DFT results

compound & case & method & remark & mean harmonic wavenumber weighted by IR intensity [cm-1] \\
\hline
alpha-cristobalite SiO$_{2}$ (101) surface carrying 4.9 × 10¹⁴ single silanols/cm² & band of the antisymmetric C-H stretch of CH3 bonded to N (the lower in wavenumber of 2 such; 5 modes per cell) at the reacting site after the step B-O-H* + Hf(NMe2)4 → B-O-Hf(NMe2)3* + HNMe2 (earlier: BCl3 binds at O-H and loses Cl as HCl, then H2O replaces the grafted group's Cl with OH, releasing HCl (twice)), slab model with a cell area of 1.6 nm² & rev-vdW-DF2 & such values missed their lab check in r2SCAN+rVV10; the product may have lower forms & 2902 \\